First-principles data

ωB97X-D3(BJ) run on gaseous Si(vinyl)Cl3⁻, doublet, anion of: trichloro(vinyl)silane finished: max. bond angle Cl-Si-Cl = 158 deg